Relaxed structures from a DFT study of the gas-phase protolysis In(CH3)3 + CH3CH2OH → In(CH3CH2O)(CH3)2 + CH4

They can include metastable forms and fragments. Learned potentials proposed many of the starting structures.

The reactants' complex (5 C, 15 H, 1 In and 1 O atoms, singlet), relaxed in ωB97X-D3(BJ):
22
pbc="F F F"
In 0.172 -1.132 0.409
C -1.967 -1.404 0.483
H -2.444 -0.758 1.237
H -2.408 -1.17 -0.499
H -2.225 -2.449 0.72
C 1.168 0.078 1.907
H 1.367 -0.526 2.808
H 0.561 0.941 2.222
H 2.141 0.452 1.547
C 1.394 -2.459 -0.788
H 1.548 -3.419 -0.269
H 0.917 -2.684 -1.756
H 2.394 -2.035 -0.983
C -1.145 2.198 -0.341
H -1.228 3.256 -0.051
H -1.299 1.581 0.557
H -1.943 1.966 -1.062
C 0.217 1.934 -0.948
H 0.377 2.559 -1.843
H 1.019 2.149 -0.221
O 0.279 0.547 -1.333
H 1.106 0.374 -1.799
